AM05 run on hexagonal BaAuSn (P-6m2) finished: density of electronic states g(E) within roughly 0.2 eV on either side of the Fermi level = 0.507 states/eV per atom, mean carrier speed at the Fermi energy = 4.832 10⁵ m/s
DFT (r2SCAN) run on orthorhombic lithium oxide (Pnma), -2.4% biaxial strain in the (001) plane finished: energy difference ΔE with respect to the unstrained lattice = 5.629 meV per atom, average in-plane normal stress (+ tensile, − compressive) = -5.184 GPa
PET-OMat-S (machine-learned potential) run on Ga7P3As2Sb2 (R3m) finished: softest optical mode frequency at q = 0 (negative if unstable) = 31.41 cm⁻¹, directionally averaged lattice thermal conductivity κ_L at 300 K = 11.39 W/(m K), 300 K lattice thermal conductivity (LTC) transverse to the c axis = 13.10 W/(m K), κ_ph ∥ c at 300 K = 7.977 W/(m K), Tr(κ_L)/3 at 300 K with zero isotopic mass variance = 11.59 W/(m K)
PET-MAD-S 1.6 (machine-learned potential) run on orthorhombic In3AlPSb3 (Amm2) finished: enthalpy of formation = -0.25 eV per atom
MACE-MPA-0 (machine-learned potential) run on tetragonal cesium lead bromide (I4/mcm), +1.6% biaxial strain in the (110) plane, other dimensions held finished: energy difference ΔE with respect to the unstrained lattice = 3.109 meV per atom, average in-plane normal stress (+ tensile, − compressive) = 0.711 GPa
r²SCAN+D4 run on rhombohedral ordered Rb2Se0.5Te0.5 (R-3m) finished: electron effective mass m* = 0.32 m_e
SCAN+rVV10 run on hexagonal Ti3AgN (P63/mmc) finished: density of electronic states g(E) within roughly 0.2 eV on either side of the Fermi level = 0.777 states/eV per atom
WC run on trigonal Nb2W2VC5 (P3m1) finished: density of electronic states g(E) within roughly 0.2 eV on either side of the Fermi level = 0.602 states/eV per atom
r²SCAN+SOC run on CrB-type niobium monoboride (Cmcm), +1.5% shear strain between [001] and [010] finished: density of electronic states g(E) within roughly 0.2 eV on either side of the Fermi level = 0.226 states/eV per atom, mean carrier speed at the Fermi energy = 6.109 10⁵ m/s, energy difference ΔE with respect to the unstrained lattice = 1.608 meV per atom, τ = 2.997 GPa
DFT (PBEsol) run on Pd7Al (Fm-3m) finished: Poisson's ratio (Voigt–Reuss–Hill average) = 0.359, longitudinal acoustic velocity (polycrystalline average) = 5.034 km s⁻¹, transverse sound velocity v_t of the polycrystalline aggregate = 2.362 km s⁻¹, Debye temperature derived from elastic moduli = 325.3 K
evGW0@PBEsol run on orthorhombic Mg2CdHgSSe3 (Amm2) finished: theoretical E_gap = 1.90 eV
vdW-DF3-opt1 run on hexagonal CuAg (P-6m2), on the lattice of PtAg finished: theoretical E_gap = 0.00 eV